{"formula": "Ca2NiWO6", "sg": "P21/c", "xc": "the spin-polarised Bethe-Salpeter equation (on G0W0's levels from HSE06)", "energy of the lowest d-d exciton by the Bethe-Salpeter equation [eV]": 1.44}
{"formula": "NiNb2O6", "sg": "P42/mnm", "xc": "the spin-polarised Bethe-Salpeter equation (on G0W0's levels from HSE06)", "energy of the lowest d-d exciton by the Bethe-Salpeter equation [eV]": 0.71}